{"formula": "In migration along the Ti-terminated Ir(111)/TiN(111) coincidence interface", "case": "16:13 supercell match, relative rotation 13.9°, with the strain (0.8% and 0.8%) applied to TiN", "xc": "DFT-PBEsol", "remark": "the same calculation in r2SCAN missed its lab check; an idealized interface; metastable, as the host can rebuild around the defect", "relative stability of the In_Ir–V_Ir pair (energy above the most stable In state there) [eV]": 1.12}